Calculated properties

freestanding (100)-oriented tetragonal Hf0.5Zr0.5O2 (P42/nmc) thin film with a thickness of 8 cation layers, indexed using lattice parameters 3.6, 3.6 and 5.2 Å, Hf planes alternating with Zr planes, 1 O-to-NH exchange(s) per 37 Å² on each of the two surfaces / r²SCAN+rVV10 (remark: not checked against measurements; the film left that phase as it relaxed, and what it became depends on the search) / excess energy per surface area (mean of both faces, relative to the crystal and free NH3 and H2O at 0 K): 2.122 J/m² / energy relative to the bulk monoclinic (P21/c) phase and free NH3 and H2O at 0 K: 708.7 meV per cation
substrate-free HfO2 film with a thickness of 2 cation layers, cut parallel to the (001) plane of the polar Pca21 crystal, polar direction c, O → 2 F exchanges at a density of 2 per 26 Å² per surface, face signs follow the as-cut polarization / one-shot HSE06 on r²SCAN+rVV10 orbitals and geometries (remark: not checked against measurements; the film left that phase as it relaxed, and what it became depends on the search) / excess energy per surface area (mean of both faces, relative to the crystal and free HF and H2O at 0 K): -1.458 J/m² / energy relative to the bulk monoclinic (P21/c) phase and free HF and H2O at 0 K: -1120.4 meV per cation
substrate-free ZrO2 film with a thickness of 3 cation layers, cut parallel to the (101) plane of the polar Pca21 crystal, polar along c, both faces bare and identified by their as-cleaved polarity / one-shot HSE06 on r²SCAN+rVV10 orbitals and geometries (remark: not checked against measurements; the film left that phase as it relaxed, and what it became depends on the search) / excess energy per surface area (mean of both faces, relative to the crystal): 1.441 J/m² / energy relative to the bulk monoclinic (P21/c) phase: 1174.2 meV per cation